Simulation summary

compound	method	remark	result
elementary step SiHN(CH3)2* → SiN(CH3)2* + H* on the Si-terminated (210) surface of TiSi (cell with b < c < a)	rev-vdW-DF2	-	Si-H separation at the saddle point for the dissociating bond 2.04 angstrom; magnitude of the imaginary frequency at the transition state in the rigid-slab approximation 764 cm⁻¹; Q_ads^TS (Bader, net) -0.59 e; ZPE difference between transition state and initial state -0.09 eV
the reaction SiHF2* → SiF2* + H* on Ni/Si-terminated NiSi(010) (axes b < a < c)	rev-vdW-DF2	-	Si-H separation at the saddle point for the dissociating bond 2.61 angstrom; magnitude of the imaginary frequency at the transition state in the rigid-slab approximation 376 cm⁻¹; Q_ads^TS (Bader, net) -0.12 e; ZPE difference between transition state and initial state -0.08 eV
SiH3Cl(a) → SiH2Cl(a) + H(a) on the Si-terminated (10-12) face of NbSi2	rev-vdW-DF2	-	Si-H separation at the saddle point for the dissociating bond 1.93 angstrom; magnitude of the imaginary frequency at the transition state in the rigid-slab approximation 410 cm⁻¹; Q_ads^TS (Bader, net) -0.66 e; ZPE difference between transition state and initial state -0.05 eV
H-transfer step from adsorbed SiH3I to the Cu(111) surface, SiH3I* → SiH2I* + H*	rev-vdW-DF2	-	Si-H separation at the saddle point for the dissociating bond 1.89 angstrom; magnitude of the imaginary frequency at the transition state in the rigid-slab approximation 437 cm⁻¹; Q_ads^TS (Bader, net) -0.13 e; ZPE difference between transition state and initial state -0.04 eV
the reaction SiH3N(CH3)2* → SiH2N(CH3)2* + H* on Mo(111)	rev-vdW-DF2	it probably has a faster way to split	Si-H separation at the saddle point for the dissociating bond 2.13 angstrom; magnitude of the imaginary frequency at the transition state in the rigid-slab approximation 324 cm⁻¹; Q_ads^TS (Bader, net) -0.70 e; ZPE difference between transition state and initial state -0.03 eV
*Si3H8 + *Cl → *SiH3SiH2SiH2 + *HCl on MoSi2(10-11) (hexagonal, Si-terminated)	rev-vdW-DF2	a lower path, on which other bonds change too, may exist	Si-H separation at the saddle point for the dissociating bond 2.01 angstrom; H-Cl separation at the saddle point for the nascent bond 1.59 angstrom; magnitude of the imaginary frequency at the transition state in the rigid-slab approximation 663 cm⁻¹; Q_ads^TS (Bader, net) -0.22 e; ZPE difference between transition state and initial state -0.11 eV
SiH3Cl* -> SiH2Cl* + H* on PtSi(011) with Si termination, in the b < a < c setting	rev-vdW-DF2	-	Si-H separation at the saddle point for the dissociating bond 1.63 angstrom; magnitude of the imaginary frequency at the transition state in the rigid-slab approximation 157 cm⁻¹; Q_ads^TS (Bader, net) -0.19 e; ZPE difference between transition state and initial state -0.06 eV
the reaction SiH2Cl* → SiHCl* + H* on Si-terminated C49-TiSi2(021) (axes a < c < b)	rev-vdW-DF2	the barrier may be too low, as DFT didn't follow the whole path	Si-H separation at the saddle point for the dissociating bond 2.23 angstrom; magnitude of the imaginary frequency at the transition state in the rigid-slab approximation 311 cm⁻¹; Q_ads^TS (Bader, net) -0.71 e; ZPE difference between transition state and initial state -0.08 eV
SiH* + * → H* + Si* on Ir(211), with * a surface site	rev-vdW-DF2	-	Si-H separation at the saddle point for the dissociating bond 1.59 angstrom; magnitude of the imaginary frequency at the transition state in the rigid-slab approximation 562 cm⁻¹; Q_ads^TS (Bader, net) 0.80 e; ZPE difference between transition state and initial state -0.06 eV
the reaction SiH3CH2CHCH2* → SiH2CH2CHCH2* + H* on Co/Si-terminated CoSi(100)	rev-vdW-DF2	the barrier may be too low, as DFT didn't follow the whole path; it probably has a faster way to split	Si-H separation at the saddle point for the dissociating bond 2.70 angstrom; magnitude of the imaginary frequency at the transition state in the rigid-slab approximation 300 cm⁻¹; Q_ads^TS (Bader, net) -0.40 e; ZPE difference between transition state and initial state -0.09 eV
SiH3F(a) → SiH2F(a) + H(a) on the Si-terminated (110) face of Mo5Si3	rev-vdW-DF2	the barrier may be too low, as DFT didn't follow the whole path; it probably has a faster way to split	Si-H separation at the saddle point for the dissociating bond 1.90 angstrom; magnitude of the imaginary frequency at the transition state in the rigid-slab approximation 150 cm⁻¹; Q_ads^TS (Bader, net) -0.43 e; ZPE difference between transition state and initial state -0.04 eV
reaction SiH2Cl* → SiHCl* + H* on Ru/Si-terminated CsCl-type RuSi(110)	rev-vdW-DF2	-	Si-H separation at the saddle point for the dissociating bond 3.51 angstrom; magnitude of the imaginary frequency at the transition state in the rigid-slab approximation 472 cm⁻¹; Q_ads^TS (Bader, net) 0.06 e; ZPE difference between transition state and initial state -0.09 eV
SiHOH* → SiOH* + H* on the Si-terminated tetragonal WSi2(112) surface	rev-vdW-DF2	the barrier may be too low, as DFT didn't follow the whole path	Si-H separation at the saddle point for the dissociating bond 1.98 angstrom; magnitude of the imaginary frequency at the transition state in the rigid-slab approximation 332 cm⁻¹; Q_ads^TS (Bader, net) -0.19 e; ZPE difference between transition state and initial state -0.06 eV
H-transfer step from adsorbed SiHCl2 to the Ru(0001) surface, SiHCl2* → SiCl2* + H*	rev-vdW-DF2	-	Si-H separation at the saddle point for the dissociating bond 2.09 angstrom; magnitude of the imaginary frequency at the transition state in the rigid-slab approximation 245 cm⁻¹; Q_ads^TS (Bader, net) 0.04 e; ZPE difference between transition state and initial state -0.03 eV
SiH3Cl* ⟶ SiH2Cl* + H* at the Ni-terminated (100) facet of δ-phase Ni2Si (lattice constants b < a < c)	rev-vdW-DF2	it probably has a faster way to split	Si-H separation at the saddle point for the dissociating bond 2.10 angstrom; magnitude of the imaginary frequency at the transition state in the rigid-slab approximation 434 cm⁻¹; Q_ads^TS (Bader, net) -0.07 e; ZPE difference between transition state and initial state -0.04 eV
the reaction SiH2OC(CH3)(CHC(CH3)(O))* → SiHOC(CH3)(CHC(CH3)(O))* + H* on Sc/Si-terminated ScSi(010) (axes c < a < b)	rev-vdW-DF2	the program warned about an electronic state; the barrier may be too low, as DFT didn't follow the whole path	Si-H separation at the saddle point for the dissociating bond 2.37 angstrom; magnitude of the imaginary frequency at the transition state in the rigid-slab approximation 215 cm⁻¹; Q_ads^TS (Bader, net) -2.27 e; ZPE difference between transition state and initial state -0.08 eV